Y2GeO5 (C2/c) by PBEsol (remark: doubtful) => harmonic mean of the directional hole effective masses 2.009 mₑ
La₂AlLuO₆ (Pm), uniaxial strain ε = +1% along [001] by WC (remark: doubtful) => harmonic mean of the directional hole effective masses 1.984 mₑ
BeZnTe₂ (Pm) by optPBE-vdW => harmonic mean of the directional hole effective masses 0.348 mₑ
wurtzite ZnTe, +1.5% biaxial strain parallel to (11-20) by TASK => harmonic mean of the directional hole effective masses 0.339 mₑ; vs experiment: unstrained ZnTe (zinc blende, F-43m): hole mass = 0.6 m_e (single value)
Rb₂CsNbO₄ (I-42m), applied [001]–[100] shear of +3% by PBEsol (remark: doubtful) => harmonic mean of the directional hole effective masses 2.894 mₑ
alpha-cristobalite SiO2 (P41212) by LDA => harmonic mean of the directional hole effective masses 1.931 mₑ
Sr₂CN₂H₂ (P-3m1) by r2SCAN => harmonic mean of the directional hole effective masses 1.336 mₑ, polycrystalline shear modulus in the Voigt-Reuss-Hill approximation 11.99 GPa, VRH Young's modulus 33.27 GPa, second-order elastic constant C11 78.51 GPa, second-order elastic constant C12 27.58 GPa
CdBr₂ (I-42d) by GAM => harmonic mean of the directional hole effective masses 1.234 mₑ
C₆H₅I₂N (P2₁2₁2₁), +1% biaxial strain parallel to (010) by r²SCAN+D3(BJ) => harmonic mean of the directional hole effective masses 3.804 mₑ
CaBi2GeO6 (R3) by PBEsol (remark: doubtful) => harmonic mean of the directional hole effective masses 3.258 mₑ
Cu4InGaAl2S8 (Amm2) by r2SCAN => harmonic mean of the directional hole effective masses 0.567 mₑ
ScGa₂N₃ (Amm2) by HLE16 => harmonic mean of the directional hole effective masses 0.349 mₑ
Sr2Ta2O7 (C2/m) by PBEsol => harmonic mean of the directional hole effective masses 1.635 mₑ, polycrystalline shear modulus in the Voigt-Reuss-Hill approximation 25.45 GPa, VRH Young's modulus 69.75 GPa, Poisson's ratio (Hill) 0.370, polycrystalline longitudinal elastic wave velocity vl 4.723 km/s
MgCdHg₄Se₂Te₄ (C2) by r²SCAN+rVV10 => harmonic mean of the directional hole effective masses 0.552 mₑ
ordered Sc₀.₂₅Al₀.₇₅N (R3m) by PBEsol (remark: doubtful) => harmonic mean of the directional hole effective masses 1.014 mₑ
ordered H₃In₀.₅Ga₀.₅NF₃ (Cm), +2% biaxial strain parallel to (001) by PBEsol (remark: doubtful) => harmonic mean of the directional hole effective masses 4.352 mₑ
beta-acetonitrile (C₂H₃N) (Cmc2₁), pressurized to 6 GPa by rVV10 (remark: doubtful) => harmonic mean of the directional hole effective masses 1.211 mₑ
C₄H₁₄Br₂CoN₂O₆ (P2₁/c), keeping the C₄H₁₄Cl₂CoN₂O₆ lattice by HSE06 => harmonic mean of the directional hole effective masses 2.634 mₑ, maximum site-projected spin moment 2.694 μB
ordered PbS₀.₂₅Se₀.₅Te₀.₂₅ (R3m) by PBEsol (remark: doubtful: the gap is so narrow that the bands may be inverted) => harmonic mean of the directional hole effective masses 0.103 mₑ
ordered In₀.₃₇₅Al₀.₆₂₅P₀.₁₂₅As₀.₈₇₅ (Pm) by rSCAN => harmonic mean of the directional hole effective masses 0.234 mₑ, median energy of optical transitions 4.529 eV
SrHfPb₂O₆ (F-43m) by r2SCAN (remark: doubtful) => harmonic mean of the directional hole effective masses 1.482 mₑ
Si₆H₁₄O₅ (C2), pressurized to 3 GPa by HISS (remark: doubtful) => harmonic mean of the directional hole effective masses 1.875 mₑ
CuMnO2 (P-1), +2% biaxial strain in the (001) plane, other dimensions held by PBEsol (remark: doubtful) => harmonic mean of the directional hole effective masses 2.731 mₑ
ordered Mg₀.₅Zn₀.₅S (Pmc2₁), under uniaxial strain of -3.6% in the [010] direction, other dimensions fixed by MS2 => harmonic mean of the directional hole effective masses 0.680 mₑ